Computed values

Task: estimate the DFT-HSE06 result for CuAlS2 (Pna2_1).
Answer: formation energy -0.98 eV per atom